{"compound": "Nb8Mn3Fe5", "space_group": "Pm-3m", "method": "r2SCAN meta-GGA", "average DOS within approximately ±0.4 eV of the Fermi level [states/eV per atom]": 0.717, "spin polarization near the Fermi level [%]": 31.33, "largest atomic spin magnetic moment [Bohr magnetons]": 1.908, "formation energy referenced to the Pm-3m phases of NbMn and NbFe [meV per atom]": 14.80}